Simulation summary

We ran r2SCAN ΔSCF on r2SCAN+rVV10 geometries on a Br atom (bonded to 2 Zn of the surface) of reacted HBr (split into Br (on Zn) and H (on O)) on clean a-InGaZnO4 slab (coverage 0.86 per nm²) (remark: its lab check passed, but had no case like this; one small patch, and a learned potential made the glass; other products may be lower) and found that its core-level Br 3d5/2 binding energy (from the vacuum level of the adsorbate-free surface, calibrated to one measured line) is 74.93 eV.
When gaseous Hhfac⁻ (doublet, anion of: hexafluoroacetylacetone (enol)) is calculated with ωB97X-D3(BJ), the shortest C-F bond length is 1.356 Å, the longest C-F bond length is 1.368 Å, the shortest C-C bond length is 1.394 Å, the longest C-C bond length is 1.512 Å, the shortest C-O bond length is 1.293 Å and the longest C-O bond length is 1.362 Å.
We ran rev-vdW-DF2 on a single W adatom on Si(111), with one CH3 on each top Si atom (unreacted with the surface) (remark: the same calculation in r2SCAN+rVV10 missed its lab check; rests on an intact structure that is metastable against reacting with the surface) and found that its binding energy against the free atom (positive if bound) is 0.26 eV.
We ran LAK on r2SCAN geometries on an O atom (bonded to 1 In and 3 Zn; 2.54 Å from the defect) at interstitial H (charge -1; as H on metal; nearest metals Zn at 1.6 Å, In at 2.1 Å, Zn at 2.6 Å, Zn at 2.7 Å and Zn at 3.1 Å) in amorphous phase of In-Ga-Zn-O with 3:1:2 cation stoichiometry (remark: such values missed their lab check; a learned potential made the glass; usually not the lowest form at this charge) and found that its quadrupole coupling C_Q of ¹⁷O is -1.48 MHz.
We ran ωB97M-V/SMD//B3LYP-D4 on the aqueous cleavage of the Ti-N bond of Ti(OH)3-NHTi(OH)3 (a cluster model of the oxidised surface of a nitride of Ti) by NH2OH (by its O) (3 further explicit waters, etchant at 1 mol/L, a path on which the metal first binds the new group) (remark: this method missed its lab check; in ωB97M-V/SMD it lies below a neighboring minimum, so is no barrier from that side; includes the metal's uptake of water; the metal may hold too few waters; forms with a further bridge, which can be much lower, were left out) and found that its Gibbs energy of the first transition state relative to the separated reactants (Ti-O forms, 25 °C) is -0.9 kJ/mol and its Gibbs energy of the second transition state relative to the separated reactants (H transfer, 25 °C) is -5.2 kJ/mol.
When an adatom of Na on free-standing monolayer 2H-MoTe2 is calculated with dielectric-dependent range-separated hybrid r2SCAN (remark: such values missed their lab check), the transition level above valence band (+1/0) is 1.24 eV, the transition level below conduction band (+1/0) is 0.66 eV and the transition level relative to the vacuum level (+1/0) is -4.16 eV.
We ran DFT (PBEsol) on rock salt AlN with Ca on 33.3% of the cation sites and Ta on 16.7% of the cation sites (stress-free, one quasi-random Al24Ca16Ta8N48 cell) (remark: not checked against measurements) and found that its lattice constant a is 4.468 Å.
When (Sr, Sn)-codoped w-AlN with Sr on 4.17% and Sn on 4.17% of cation sites (stress-free, one quasi-random Al44Sr2Sn2N48 cell, lowest unconstrained path found for polarization reversal in 48 formula units) is calculated with r2SCAN+rVV10, the volume per cation site (at the transition state) is 22.14 Å³, the c/a ratio (at the transition state) is 1.610 and the calculated band gap (at the transition state) is 2.87 eV.
When the elementary step SiHCl* + * → SiH* + Cl* on W(110) is calculated with r2SCAN+rVV10//rev-vdW-DF2 (remark: not checked against measurements), the reaction energy (each species adsorbed separately) is -0.93 eV.
We ran LAK on r2SCAN geometries on an O atom (bonded to 3 In and 1 Zn at 1.95 to 2.23 Å) (the lower in coupling of 2 such) in amorphous phase of In-Ga-Zn-O with 10:1:1 cation stoichiometry (defect-free, quenched sample 2) (remark: such values missed their lab check; a learned potential made the glass) and found that its quadrupole coupling C_Q of ¹⁷O is -2.05 MHz.
When the reaction Mo((CH3)3CN)2(N(CH3)2)2* + O* → Mo((CH3)3CN)2(CH3NCH2)(N(CH3)2)* + OH* on Mo(111) is calculated with harmonic transition-state theory on optB88-vdW//rev-vdW-DF2 (remark: the same calculation in rev-vdW-DF2 missed its lab check on barriers), the log10 of the forward rate constant in s⁻¹ (200 °C, per site at unit coverages) is 6.9, the log10 of the forward rate constant in s⁻¹ (300 °C, per site at unit coverages) is 7.9, the log10 of the forward rate constant in s⁻¹ (400 °C, per site at unit coverages) is 8.6 and the log10 of the backward rate constant in s⁻¹ (300 °C, per site at unit coverages) is 5.5.
We ran RPBE//r2SCAN+rVV10 on the reaction H* + H* → H2(g) (recombinative desorption) at two top atoms that surface each other across a trough (Ge-H and Sn-H) on H-passivated Ge(110) (1.36 nm² cell) (remark: not checked against measurements) and found that its reaction energy (to the separated products) is 0.75 eV, its reaction energy (to the adsorbed products, before desorption) is 0.78 eV and its desorption energy of the gaseous product is -0.03 eV.